Simulation summary

Task: estimate the DFT (LDA) result for CuPt-ordered In0.5Ga0.5Sb in R3m, no. 160 (ε_biax = +2% in the (0001) plane, all other strains zero) (remark: without LO-TO splitting).
Answer: highest optical phonon frequency at Γ 203 cm-1

Task: estimate the PET-OMAD-S (machine-learned potential) result for monoclinic In4BP5 in Cm, no. 8 ((001) in-plane biaxial strain of +2%).
Answer: volume per atom 22.5 A^3/atom

Q: What does DFT-PBEsol give for orthorhombic Co3NiSi8 in Cmmm, no. 65?
A: The a is 7.517 Å, the b is 10.65 Å, the cell parameter along the c axis is 3.764 Å, the ρ_calc is 5.070 g cm⁻³, the average nearest-neighbor distance ⟨dNN⟩ is 2.293 Å and the shortest bond length from Co to its first coordination sphere is 2.287 Å.

Q: What does SevenNet-l3i5 (machine-learned potential) give for tetragonal Hf4N3 in I4/mmm, no. 139 ((001) in-plane biaxial strain of -1%)?
A: The volume per atom is 13.2 A^3/atom.

Task: estimate the SevenNet-l3i5 (machine-learned potential) result for trigonal ordered Sn0.25Ge0.75 in P3m1, no. 156.
Answer: heat of formation 0.03 eV/atom

Task: estimate the MEAM (force field) result for B2 PdAl ((110) in-plane biaxial strain of +0.5%).
Answer: volume per atom 13.3 A^3/atom

Task: estimate the DFT-PBE result for rhombohedral RuFe3Si4 in R3, no. 146.
Answer: heat of formation -0.52 eV/atom

Task: estimate the DFT-PBEsol result for a 2D slab of MoTe2 (εyy = +1.6%, other strain components zero, y in-plane and ⊥ shortest lattice vector).
Answer: E_vac − E_VBM 4.97 eV

Q: What does DFT-PBEsol give for a 2D slab of AgGaSSe?
A: The electronic density of states near the Fermi level (within about 0.2 eV) is 0.678 states/eV per atom.

Task: estimate the DFT-PBEsol result for pyrochlore Sc2Ge2O7 ((111) in-plane biaxial strain of -0.8%).
Answer: calculated bandgap 3.79 eV

Q: What does DFT-PBE give for InScAl2N4 in P3m1 (on the lattice of InGaAl2N4)?
A: The average nearest-neighbor distance ⟨dNN⟩ is 1.941 Å and the ⟨d⟩ from the Sc site to its 4 NNs is 2.038 Å.

Task: estimate the PBEsol0 result for monoclinic Ba2LaTaO6 in C2/m, no. 12 ((001) in-plane biaxial strain of +1%).
Answer: calculated bandgap 5.75 eV